{"formula": "Cu2Zr", "sg": "I4/mmm", "xc": "DFT-r2SCAN", "DOS(E_F) [per eV per atom]": 0.37}
{"formula": "Ru2La3Ge4", "sg": "C2/m", "case": "Ru-99 Mossbauer data", "xc": "DFT-r2SCAN", "δ(Ru) relative to metallic Ru [mm/s]": -0.40, "eQV_zz(Ru) [mm/s]": 0.19, "V_zz at the Ru nucleus [×10²¹ V/m²]": 2.41, "Ru quadrupolar asymmetry parameter η_Q": 0.00}
{"formula": "InBiBa2O6", "sg": "Fm-3m", "xc": "DFT-HSE06", "theoretical bandgap energy [eV]": 0.89}
{"formula": "NiPt2", "sg": "I4/mmm", "xc": "DFT-r2SCAN", "d_NN(Ni–Pt) [Å]": 2.60}
{"formula": "AgRhCa", "sg": "Imma", "xc": "DFT-r2SCAN", "remark": "metallic, and in good metals electrons carry most of the heat", "electronic thermal conductivity κ_e at 300 K estimated using the Wiedemann-Franz law [W/mK]": 18, "ratio of bulk to shear moduli (K/G)": 2.56, "compressional wave velocity [km/s]": 4.54, "S-wave velocity V_S [km/s]": 2.30, "average speed of sound [km/s]": 2.58, "Debye temperature [K]": 286, "minimal lattice thermal conductivity (k_min) [W/mK]": 0.71}
{"formula": "ThCdCs2O4", "sg": "P2/m", "xc": "DFT-r2SCAN", "electron DOS mass m_de [mₑ]": 0.37, "effective density of states in the conduction band at 300 K [cm^-3]": 5.7e+18, "energy separation to the next conduction band [eV]": 0.18, "effective hole mass [mₑ]": 1.9, "density of states effective mass of holes [mₑ]": 3.1, "valence-band effective DOS at 300 K [cm^-3]": 1.4e+20}
{"formula": "Hf2NiGe2", "sg": "C2/m", "xc": "DFT-r2SCAN", "Hf 5d orbital occupancy per atom": 3.2, "hafnium 5d band centre (filled states only, Fermi level at zero) [eV]": -2.66, "Ni 3d orbital occupancy per atom": 8.9, "nickel 3d band centre (filled states only, Fermi level at zero) [eV]": -2.56, "Ge 4s orbital occupancy per atom": 1.3, "germanium 4s band centre (filled states only, Fermi level at zero) [eV]": -9.76}
{"formula": "Pt2CaGe", "sg": "Cmcm", "xc": "DFT-r2SCAN", "total DOS at the Fermi energy calculated with SOC [per eV per atom]": 0.40}
{"formula": "Bi2TbNa3Se6", "sg": "C2/m", "xc": "r2SCAN+rVV10", "remark": "4f levels left out", "E_hull [meV per atom]": 2, "mass density [g/cm³]": 5.95, "ΔH_f (incl. SOC) [eV atom⁻¹]": -1.189}
{"formula": "NbAuCs2S4", "sg": "Fddd", "xc": "r2SCAN+rVV10 shifted to the HSE06 gap", "theoretical optical absorption onset relative to E_g [eV]": 0.18, "threshold energy for direct absorption of 10 per micrometer [eV]": 3.20, "589 nm absorption coefficient due to k-conserving transitions [per μm]": 0.00, "ideal solar cell efficiency η (thickness L = 0.5 μm, direct absorption) [%]": 7.7}
{"formula": "Be13Mg", "sg": "Fm-3c", "xc": "DFT-r2SCAN", "remark": "metallic, and in good metals electrons carry most of the heat", "ratio of bulk to shear moduli (K/G)": 0.96, "compressional wave velocity [km/s]": 11.5, "S-wave velocity V_S [km/s]": 7.63, "average speed of sound [km/s]": 8.35, "Debye temperature [K]": 1188, "minimal lattice thermal conductivity (k_min) [W/mK]": 3.4}
{"formula": "RbLiHfF6", "sg": "P-31c", "xc": "DFT-r2SCAN", "pressure coefficient of the band gap dE_g/dP [meV/GPa]": 111, "theoretical band-gap deformation potential dE_g/d ln V [eV]": -2.96, "theoretical dE_g^dir/d ln V [eV]": -2.57, "bulk modulus [GPa]": 26.7}
{"formula": "C13H12N2O2", "sg": "P2_1", "xc": "r2SCAN+rVV10", "Bader partial charge averaged over C sites [e]": 0.06, "Bader partial charge averaged over H sites [e]": 0.10, "Bader partial charge averaged over O sites [e]": -0.52, "Bader partial charge averaged over N sites [e]": -0.47}
{"formula": "cadmium sulfide", "sg": "P6_3mc", "xc": "r2SCAN+rVV10", "average Bader volume of Cd [Å3]": 20.5, "average Bader volume of S [Å3]": 29.6}
{"formula": "Cd3K2Br8", "sg": "C2/m", "xc": "r2SCAN+rVV10", "energy separation between the two highest valence bands [eV]": 0.04}
{"formula": "PuScTl2Se4", "sg": "P2/m", "xc": "r2SCAN+rVV10", "E_form [eV atom⁻¹]": -1.41}
{"formula": "AlAg2La5", "sg": "I4/mcm", "xc": "DFT-r2SCAN", "average Bader volume of La [Å3]": 28.6, "average Bader volume of Ag [Å3]": 31.2, "average Bader volume of Al [Å3]": 37.3}
{"formula": "SnZnLi2O4", "sg": "Pc", "xc": "DFT-HSE06", "theoretical bandgap energy [eV]": 3.69}
{"formula": "Ga2Rh3Ni3", "sg": "Pmmm", "xc": "DFT-r2SCAN", "single-crystal elastic constant C44 [GPa]": 126, "single-crystal elastic constant C55 [GPa]": 136, "single-crystal elastic constant C66 [GPa]": 23.5}
{"formula": "RuBaTeO6", "sg": "P312", "xc": "DFT-r2SCAN", "Bader partial charge averaged over Ba sites [e]": 1.72, "Bader partial charge averaged over Ru sites [e]": 1.89, "Bader partial charge averaged over Te sites [e]": 3.30, "Bader partial charge averaged over O sites [e]": -1.15}
{"formula": "RbSb(SO4)2", "sg": "R32", "xc": "r2SCAN shifted to the HSE06 gap+SOC", "threshold energy for direct absorption of 1 per micrometer [eV]": 4.96, "theoretical optical absorption onset relative to E_g [eV]": 0.05, "threshold energy for direct absorption of 10 per micrometer [eV]": 4.96, "589 nm absorption coefficient due to k-conserving transitions [per μm]": 0.00, "ideal solar cell efficiency η (thickness L = 0.5 μm, direct absorption) [%]": 0.0}
{"formula": "SnCu2Y2", "sg": "Immm", "xc": "DFT-r2SCAN", "magnetic moment [μ_B/atom]": 0.16}
{"formula": "ZnAu2Zr", "sg": "Fm-3m", "xc": "DFT-r2SCAN", "imaginary part of the interband dielectric function at 3 eV": 13, "imaginary part of the interband dielectric function at 5 eV": 9.9}
{"formula": "Ga2InRbCl8", "sg": "P-3", "xc": "DFT-HSE06", "theoretical E_g (direct) [eV]": 4.51, "theoretical band-gap energy (incl. SOC) [eV]": 4.50}
{"formula": "CsBr4Cl", "sg": "I4_1/amd", "xc": "r2SCAN+rVV10", "Bader partial charge averaged over Cs sites [e]": 0.88, "Bader partial charge averaged over Br sites [e]": -0.13, "Bader partial charge averaged over Cl sites [e]": -0.38}
{"formula": "Ti3Ir2Au", "sg": "P4/mmm", "xc": "DFT-r2SCAN", "Re(ε) at 633 nm": 6.6, "imaginary dielectric function ε_2(633 nm)": 21}
{"formula": "Hf2MnTl2S6", "sg": "C2/m", "xc": "DFT-r2SCAN", "average electron effective mass [mₑ]": 0.95}
{"formula": "Ga2GeO5", "sg": "Cmcm", "xc": "DFT-r2SCAN", "shear modulus [GPa]": 81.2, "modulus of elasticity [GPa]": 215, "Poisson's coefficient ν": 0.33, "mass density [g/cm³]": 5.67, "bulk modulus [GPa]": 207, "A^U": 0.62, "expt.": "Ga2GeO5 (Pnnm): density 4.98 g/cm³"}
{"formula": "In2La2BaO7", "sg": "P4_2/mnm", "xc": "DFT-r2SCAN", "Bader partial charge averaged over Ba sites [e]": 1.57, "Bader partial charge averaged over La sites [e]": 2.12, "Bader partial charge averaged over In sites [e]": 1.93, "Bader partial charge averaged over O sites [e]": -1.38}
{"formula": "ordered Hf0.5Ti0.5I3", "sg": "C2/m", "xc": "DFT-HSE06", "theoretical E_g (direct) [eV]": 1.74, "theoretical band-gap energy (incl. SOC) [eV]": 1.69}
{"formula": "Rb8CmO6", "sg": "P-1", "xc": "r2SCAN+rVV10", "electron DOS mass m_de [mₑ]": 4.9, "effective density of states in the conduction band at 300 K [cm^-3]": 2.7e+20, "energy distance to the next-lowest conduction band with the same spin orientation [eV]": 0.77, "exchange splitting between the conduction band minima of the two spin channels [eV]": 0.88, "effective hole mass [mₑ]": 14, "density of states effective mass of holes [mₑ]": 10}
{"formula": "KLi3FeC6O12", "sg": "C2/c", "xc": "r2SCAN+U", "single-crystal elastic constant C44 [GPa]": 10.4, "single-crystal elastic constant C55 [GPa]": 9.4, "single-crystal elastic constant C66 [GPa]": 6.3, "single-crystal elastic constant C15 [GPa]": 0.6, "single-crystal elastic constant C25 [GPa]": 0.3, "single-crystal elastic constant C35 [GPa]": 1.4}